Simulation summary

DFT-r2SCAN predicts that a Ga atom (bonded to 4 O; 3.99 Å from the defect) at an O vacancy holding two H (charge +2; as one H on metal and a hydroxyl; the missing O was bonded to 4 Ga; nearest metals Ga at 1.8 Å, Ga at 2.1 Å, Ga at 2.2 Å, Ga at 2.4 Å and Ga at 3.3 Å) in a-Ga₂O₃ (remark: such values missed their lab check; a learned potential made the glass) has a quadrupole interaction constant C_Q of the ⁷¹Ga nucleus of -3.7 MHz and an asymmetry parameter η of the electric field gradient tensor of 0.46.
LAK on r2SCAN geometries gives a Ga atom (bonded to 4 O; 4.00 Å from the defect) at interstitial H (charge -1; as H on metal; nearest metals Zn at 1.6 Å, In at 2.0 Å, Zn at 3.2 Å, Zn at 3.3 Å and In at 3.7 Å) in low-density a-InGaZnO₄ (ρ = 5.53 g/cm³) (remark: such values missed their lab check; a learned potential made the glass; usually not the lowest form at this charge) a quadrupole interaction constant C_Q of the ⁷¹Ga nucleus of -16.4 MHz.
DFT-r2SCAN gives a Ga atom (bonded to 6 O; to 5 O without the defect; 3.99 Å from the defect) at interstitial H (charge -1; as H on metal; nearest metals In at 1.8 Å, Ga at 1.9 Å, Zn at 3.3 Å, In at 3.4 Å and In at 3.4 Å) in amorphous 2:2:1 indium-gallium-zinc oxide (remark: such values missed their lab check; a learned potential made the glass; usually not the lowest form at this charge; includes a lasting rearrangement of the glass) a quadrupole interaction constant C_Q of the ⁷¹Ga nucleus of 9.9 MHz and an asymmetry parameter η of the electric field gradient tensor of 0.71.
DFT-r2SCAN gives a Ga atom (bonded to 5 O at 1.89 to 2.12 Å) in a-InGaO (In:Ga = 1:1) (defect-free quenched configuration #2) (remark: such values missed their lab check; a learned potential made the glass) a quadrupole interaction constant C_Q of the ⁷¹Ga nucleus of -14.6 MHz and an asymmetry parameter η of the electric field gradient tensor of 0.73.
DFT-r2SCAN predicts that a Ga atom (neighbours O at 1.83, 1.83, 1.83 and 1.89 Å; nearest metal Zn at 2.82 Å; 3.97 Å from the defect) at interstitial H (charge +1; as a hydroxyl; nearest metals Zn at 2.2 Å, Zn at 2.4 Å, Ga at 2.4 Å, Zn at 2.5 Å and Zn at 2.5 Å) in amorphous 1:3:2 indium-gallium-zinc oxide (remark: such values missed their lab check; a learned potential made the glass) has a quadrupole interaction constant C_Q of the ⁷¹Ga nucleus of 10.3 MHz and an asymmetry parameter η of the electric field gradient tensor of 0.39.
LAK on r2SCAN geometries gives a Ga atom (bonded to 4 O; 3.36 Å from the defect) at interstitial H (charge +1; as a hydroxyl; nearest metals Zn at 2.6 Å, Ga at 2.7 Å, Zn at 2.8 Å, Zn at 2.8 Å and In at 2.9 Å) in amorphous In-Ga-Zn oxide (In:Ga:Zn = 5:1:6) (remark: such values missed their lab check; a learned potential made the glass) a quadrupole interaction constant C_Q of the ⁷¹Ga nucleus of -17.4 MHz.